Q: What does transition-state theory on r2SCAN+rVV10 give for the etch step (*N)3Si(NH2) + HF(g) + NH3(g) → (*N)3SiF + NH3(g) + NH3(g) (HF replacing NH2, with NH3 as the proton's relay) on a-Si3N4 with 4.3 NH2/nm² and 4.3 NH/nm² (Si site with initial Si-N bond lengths of 1.72, 1.75, 1.77 and 1.77 Å, cleavage of the 1.72 Å bond, 1.16 nm² surface cell) (remark: this method missed its lab check on barriers; its edge-sharing tetrahedra may be unusually reactive; one patch of a glass that a learned potential made; one site of one small amorphous model; the barrier may be largely the molecule's release from another site; the surface is metastable, as it has a lower form)?
A: The log10 of the rate constant in s⁻¹ for reaction from the adsorbed state at 25 °C is -9.5 and the log10 of the rate constant in s⁻¹ for reaction from the adsorbed state at 250 °C is 0.1.

Q: What does transition-state theory on HSE06-D3(BJ)//r2SCAN+rVV10 give for the reaction Ge-H* + WF6 → Ge-F* + WHF5 (ligand's swap with surface hydrogen) on H-passivated Ge(100)-(2×1), each dimer atom bonded to one H (surface cell area 1.28 nm²) (remark: not checked against measurements; a higher saddle may lie on the way; the products lie above the transition state)?
A: The log10 of the rate constant in s⁻¹ from the adsorbed state at 300 °C is 2.7 and the log10 of the rate constant in s⁻¹ from the adsorbed state at 400 °C is 4.0.

Task: estimate the transition-state theory on HSE06-D3(BJ)//r2SCAN+rVV10 result for the reaction Si-H* + InMe2(dmp) → Si-InMe(dmp)* + CH4 (ligand exchange on a hydrogen-ended surface; dmp = 3-dimethylaminopropyl) on Si(100)-(2×1), with one H on each dimer atom (1.18 nm² cell) (remark: not checked against measurements).
Answer: log10 of the rate constant (s⁻¹) for reaction from the adsorbed state at 100 °C -4.1, log10 of the rate constant (s⁻¹) for reaction from the adsorbed state at 200 °C -0.5, log10 of the rate constant (s⁻¹) for reaction from the adsorbed state at 300 °C 1.8 and log10 of the rate constant (s⁻¹) for reaction from the adsorbed state at 400 °C 3.4

Q: What does transition-state theory on r2SCAN+rVV10 give for the etch step (*O)3Si(OH) + HF(g) + H2O(g) → (*O)2SiF(OH) + *OH + H2O(g) (HF breaking the Si-O back bond, with H2O as the proton's relay) on amorphous SiO2 with an OH coverage of 4.1 nm⁻² (four-coordinate silicon site, initial bond distances to oxygen 1.60, 1.63, 1.64 and 1.64 Å, 1.45 nm² cell) (remark: this method missed its lab check on barriers; a higher saddle may lie on the way; one patch of a glass that a learned potential made; one site of one small amorphous model; the products lie above the transition state; the surface is metastable, as it has a lower form)?
A: The log10 of the rate constant (s⁻¹) from the adsorbed state at 25 °C is -5.1, the log10 of the rate constant (s⁻¹) from the adsorbed state at 250 °C is 2.5 and the log10 of the rate constant (s⁻¹) from the adsorbed state at 600 °C is 6.5.

Task: estimate the transition-state theory on r2SCAN+rVV10 result for the reaction ZnEt* → Zn* + Et* (further dissociation; following ZnEt2 → ZnEt* + Et*; the grafted Zn is bonded to two O of the surface) on clean (101) facet of anatase TiO2 (surface cell area 1.16 nm²) (remark: not checked against measurements; a lower path may exist).
Answer: log10 of the rate constant in s⁻¹ at 100 °C -6.2, log10 of the rate constant in s⁻¹ at 200 °C -2.3, log10 of the rate constant in s⁻¹ at 300 °C 0.2 and log10 of the rate constant in s⁻¹ at 400 °C 2.0

Q: What does transition-state theory on rev-vdW-DF2//r2SCAN+rVV10 give for the reaction H* + H* → H2(g) (recombinative desorption) at two neighbouring top atoms (N-H and N-H) on H-covered InN(000-1) surface (0.75 ML H coverage, 1.30 nm² surface cell) (remark: r2SCAN+rVV10 missed its lab check on barriers; a spin crossing wasn't calculated)?
A: The log10 of the rate constant in s⁻¹ at 400 °C is -19.5, the log10 of the rate constant in s⁻¹ at 550 °C is -13.2 and the log10 of the rate constant in s⁻¹ at 700 °C is -8.9.

Task: estimate the transition-state theory on r2SCAN+rVV10 result for the etch step PF3(g) → F (on 1 Al) + PF2 (on 1 O) (PF3 breaking its P-F bond) on bare amorphous Al2O3 (1.11 nm² cell) (remark: not checked against measurements; one patch of a glass that a learned potential made).
Answer: log10 of the rate constant in s⁻¹ for reaction from the adsorbed state at 25 °C 11.4, log10 of the rate constant in s⁻¹ for reaction from the adsorbed state at 250 °C 11.9 and log10 of the rate constant in s⁻¹ for reaction from the adsorbed state at 600 °C 12.2

Q: What does transition-state theory on rev-vdW-DF2//r2SCAN+rVV10 give for the etch step (*Ge)GeF3 → *GeF + GeF2(g) (GeF2 leaving; once the site has reacted with 2 F2) on Si0.5Ge0.5(100)-(2×1), with one F on each dimer atom (surface unit cell of 1.22 nm²) (remark: r2SCAN+rVV10 missed its lab check on barriers; one random arrangement of the alloy; other bonds change too; the products lie above the transition state)?
A: The log10 of the rate constant for crossing the barrier (in s⁻¹) at 25 °C is -1.1, the log10 of the rate constant for crossing the barrier (in s⁻¹) at 250 °C is 5.1 and the log10 of the rate constant for crossing the barrier (in s⁻¹) at 600 °C is 8.5.

Task: estimate the transition-state theory on RPBE//r2SCAN+rVV10 result for the etch step *PH2 + *PH → *P + PH3(g) (PH3 forming from PH2 and a neighbouring PH; once the site has reacted with 3 HCl) on unpassivated GaP(110) surface (1.25 nm² supercell) (remark: not checked against measurements; the initial surface may have a lower form).
Answer: log10(k/s⁻¹) for barrier crossing at 25 °C -12.1, log10(k/s⁻¹) for barrier crossing at 250 °C -0.9 and log10(k/s⁻¹) for barrier crossing at 600 °C 5.2

Task: estimate the transition-state theory on rev-vdW-DF2//r2SCAN+rVV10 result for the reaction CH3* + H* → CH4(g) (recombinative desorption) at the two atoms of one dimer (Ge-CH3 and Sn-H) on otherwise Cl-terminated Ge(001)-(2×1) (surface cell area 2.56 nm²) (remark: r2SCAN+rVV10 missed its lab check on barriers; the surface rearranged as it relaxed).
Answer: log10 of the rate constant in s⁻¹ at 300 °C -1.0, log10 of the rate constant in s⁻¹ at 400 °C 1.2 and log10 of the rate constant in s⁻¹ at 500 °C 2.7